DFT results

Ta/Ir(111) (single adatom, B step, triangular microfacet) | transition-state theory on RPBE with r²SCAN+rVV10's prefactor (remark: the same calculation in r2SCAN+rVV10 missed its lab check on barriers) | rate per path of hopping along the step's foot (25 °C) 0.094 s⁻¹ | rate per path of hopping along the step's foot (100 °C) 42 s⁻¹ | rate per path of hopping along the step's foot (250 °C) 44000 s⁻¹ | rate per path of hopping along the step's foot (400 °C) 2.1e+06 s⁻¹
one Mg adatom at the A step of Rh(111), the step with a square microfacet | transition-state theory on PBEsol (remark: the same calculation in r2SCAN+rVV10 missed its lab check on barriers) | rate per path of hopping along the step's foot (25 °C) 4.8e+07 s⁻¹ | rate per path of hopping along the step's foot (100 °C) 4.8e+08 s⁻¹ | rate per path of hopping along the step's foot (250 °C) 6.7e+09 s⁻¹ | rate per path of hopping along the step's foot (400 °C) 2.9e+10 s⁻¹
Co monomer at a close-packed step on Pt(100) | transition-state theory on PBEsol with r²SCAN+rVV10's prefactor (remark: the same calculation in r2SCAN+rVV10 missed its lab check on barriers) | rate per path of hopping along the step's foot (25 °C) 0.040 s⁻¹ | rate per path of hopping along the step's foot (100 °C) 29 s⁻¹ | rate per path of hopping along the step's foot (250 °C) 51000 s⁻¹ | rate per path of hopping along the step's foot (400 °C) 3.3e+06 s⁻¹
one Rh adatom at the A step of Hf(0001), the step with a square microfacet | transition-state theory on r²SCAN+rVV10 with PBEsol's prefactor (remark: this method missed its lab check on barriers; the slab's magnetism may be an artefact) | rate per path of hopping along the step's foot (25 °C) 0.063 s⁻¹ | rate per path of hopping along the step's foot (100 °C) 36 s⁻¹ | rate per path of hopping along the step's foot (250 °C) 50000 s⁻¹ | rate per path of hopping along the step's foot (400 °C) 2.8e+06 s⁻¹
Bi/Ti(0001) (single adatom, B step, triangular microfacet) | transition-state theory on PBEsol (remark: the same calculation in r2SCAN+rVV10 missed its lab check on barriers; only a scale, as the barrier is under 3 kT) | rate per path of hopping along the step's foot (100 °C) 9.3e+10 s⁻¹ | rate per path of hopping along the step's foot (250 °C) 2e+11 s⁻¹ | rate per path of hopping along the step's foot (400 °C) 3.2e+11 s⁻¹
Zr monomer at a close-packed step on Cu(100) | transition-state theory on r²SCAN+rVV10 (remark: this method missed its lab check on barriers; the adatom is metastable, as it's lower once it enters or rearranges the surface) | rate per path of hopping along the step's foot (25 °C) 3.6e+07 s⁻¹ | rate per path of hopping along the step's foot (100 °C) 3.4e+08 s⁻¹ | rate per path of hopping along the step's foot (250 °C) 4.5e+09 s⁻¹ | rate per path of hopping along the step's foot (400 °C) 1.9e+10 s⁻¹
one Ta adatom at the A step of Re(0001), the step with a square microfacet | transition-state theory on RPBE with r²SCAN+rVV10's prefactor (remark: the same calculation in r2SCAN+rVV10 missed its lab check on barriers) | rate per path of hopping along the step's foot (25 °C) 280 s⁻¹ | rate per path of hopping along the step's foot (100 °C) 29000 s⁻¹ | rate per path of hopping along the step's foot (250 °C) 5.7e+06 s⁻¹ | rate per path of hopping along the step's foot (400 °C) 1.1e+08 s⁻¹
a single Pd adatom at a B step (with a triangular microfacet) of Au(111) | transition-state theory on PBEsol with r²SCAN+rVV10's prefactor (remark: the same calculation in r2SCAN+rVV10 missed its lab check on barriers) | rate per path of hopping along the step's foot (25 °C) 18000 s⁻¹ | rate per path of hopping along the step's foot (100 °C) 750000 s⁻¹ | rate per path of hopping along the step's foot (250 °C) 5.3e+07 s⁻¹ | rate per path of hopping along the step's foot (400 °C) 5.5e+08 s⁻¹
one Zn adatom at the A step of Al(111), the step with a square microfacet | transition-state theory on RPBE with r²SCAN+rVV10's prefactor (remark: the same calculation in r2SCAN+rVV10 missed its lab check on barriers) | rate per path of hopping along the step's foot (25 °C) 1.5e+08 s⁻¹ | rate per path of hopping along the step's foot (100 °C) 1.2e+09 s⁻¹ | rate per path of hopping along the step's foot (250 °C) 1.2e+10 s⁻¹ | rate per path of hopping along the step's foot (400 °C) 4.3e+10 s⁻¹
Mo monomer at a close-packed step on Nb(110) | transition-state theory on RPBE with PBEsol's prefactor (remark: the same calculation in r2SCAN+rVV10 missed its lab check on barriers; the adatom is metastable, as it's lower once it enters or rearranges the surface; the slab's magnetism may be an artefact) | rate per path of hopping along the step's foot (25 °C) 870000 s⁻¹ | rate per path of hopping along the step's foot (100 °C) 1.7e+07 s⁻¹ | rate per path of hopping along the step's foot (250 °C) 4.7e+08 s⁻¹ | rate per path of hopping along the step's foot (400 °C) 3e+09 s⁻¹
one Ag adatom at the A step of Pd(111), the step with a square microfacet | transition-state theory on PBEsol (remark: the same calculation in r2SCAN+rVV10 missed its lab check on barriers) | rate per path of hopping along the step's foot (25 °C) 7.3e+06 s⁻¹ | rate per path of hopping along the step's foot (100 °C) 9.7e+07 s⁻¹ | rate per path of hopping along the step's foot (250 °C) 1.9e+09 s⁻¹ | rate per path of hopping along the step's foot (400 °C) 9.5e+09 s⁻¹
one Mn adatom at the A step of Ag(111), the step with a square microfacet | transition-state theory on r²SCAN+rVV10 (remark: this method missed its lab check on barriers; the adatom is metastable, as it's lower once it enters or rearranges the surface) | rate per path of hopping along the step's foot (25 °C) 3e+07 s⁻¹ | rate per path of hopping along the step's foot (100 °C) 3.2e+08 s⁻¹ | rate per path of hopping along the step's foot (250 °C) 4.6e+09 s⁻¹ | rate per path of hopping along the step's foot (400 °C) 2e+10 s⁻¹
Mg monomer at a close-packed step on W(110) | transition-state theory on PBEsol with r²SCAN+rVV10's prefactor (remark: the same calculation in r2SCAN+rVV10 missed its lab check on barriers) | rate per path of hopping along the step's foot (25 °C) 1e+08 s⁻¹ | rate per path of hopping along the step's foot (100 °C) 8.3e+08 s⁻¹ | rate per path of hopping along the step's foot (250 °C) 9e+09 s⁻¹ | rate per path of hopping along the step's foot (400 °C) 3.4e+10 s⁻¹
single In adatom at a close-packed step of fcc Co(100) | transition-state theory on r²SCAN+rVV10 with RPBE's prefactor (remark: this method missed its lab check on barriers) | rate per path of hopping along the step's foot (25 °C) 1.9e+09 s⁻¹ | rate per path of hopping along the step's foot (100 °C) 7.2e+09 s⁻¹ | rate per path of hopping along the step's foot (250 °C) 3.3e+10 s⁻¹